[r2SCAN+rVV10] C20H24N2O14Rb2 (P-1), (1-11) surface, ending in H (out of HO2) over half a plane of H, HO, HO, 2 O (out of HO2) and H: Δz of surface H (positive away from the slab center) = 0.20 Å
[r2SCAN] 3R-CuO2Rh (01-15), top layer a half-occupied layer of Cu, then RhO2: Δz of surface Cu (positive away from the slab center) = -0.73 Å
[r2SCAN] antiperovskite AlCSc3 (110), top layer a half-occupied layer of Sc, then ScAlC: Δz of surface Sc (positive away from the slab center) = -0.39 Å
[r2SCAN+rVV10] triclinic Cd(H2PO3)2·H2O (1-10) (P-1, No. 2), top layer H (out of HO), then H, O (out of HO) and O: Δz of surface H (positive away from the slab center) = 0.08 Å
[r2SCAN] AlVMoO7 (Pnma), (010) surface, ending in half a plane of O over half a plane of O, AlVMoO3, 2 O, 2 O and AlVMoO3: Δz of surface O (positive away from the slab center) = 0.12 Å
[r2SCAN] Zn2Ge3O8 (P4332), (100) surface, ending in half a plane of Zn over Ge3O8, 2 Zn, Ge3O8, 2 Zn, Ge3O8 and 2 Zn: Δz of surface Zn (positive away from the slab center) = -0.31 Å
[r2SCAN] hexagonal MgNa2Sn (10-11) (P6_3/mmc, No. 194), top layer Na, then NaMg: Δz of surface Na (positive away from the slab center) = -0.08 Å
[r2SCAN] orthorhombic Al2Ca3Ga3 (010) (Cmcm, No. 63), top layer 2 Ca, then 2 Ga: Δz of surface Ca (positive away from the slab center) = 0.03 Å
[r2SCAN] triclinic B2Pd13 (-212) (P-1, No. 2), top layer B2Pd13, then B2Pd13: Δz of surface B (positive away from the slab center) = 0.00 Å
[r2SCAN] SrCuSF (P4/nmm), (101) surface, ending in Sr over CuF: Δz of surface Sr (positive away from the slab center) = -0.12 Å
[r2SCAN] tetragonal K2O7SrTa2 (001) (I4/mmm, No. 139), top layer K, then O: Δz of surface K (positive away from the slab center) = -0.01 Å
[r2SCAN+rVV10] rhombohedral LaSSbZn (0001) (R-3m, No. 166), top layer Zn, then Sb: Δz of surface Zn (positive away from the slab center) = -0.42 Å
[r2SCAN] orthorhombic Na3OS3V (100) (Cmc2_1, No. 36), top layer Na, then S: Δz of surface Na (positive away from the slab center) = -0.23 Å
[r2SCAN+rVV10] orthorhombic Fe2Te2Y5 (010) (Cmcm, No. 63), top layer 2 Y, then Fe: Δz of surface Y (positive away from the slab center) = -0.25 Å
[r2SCAN+U] LiNbO3-type NiO3Ti (11-20), top layer O, then O and O: Δz of surface O (positive away from the slab center) = -0.08 Å
[r2SCAN] NiAs-type MoN (P63/mmc), (10-11) surface, ending in half a plane of Mo over N: Δz of surface Mo (positive away from the slab center) = -0.17 Å